Computed values

## LaCrN2 (Cmce, no. 64)
DFT (r2SCAN) results
electrons per atom (filled shells, La 5d): 1.5
band centre from the Fermi level (filled shells, La 5d): -3.62 eV
electrons per atom (filled shells, La 4f): 0.2
band centre from the Fermi level (filled shells, La 4f): -2.72 eV
electrons per atom (filled shells, Cr 3d): 4.5
band centre from the Fermi level (filled shells, Cr 3d): -2.91 eV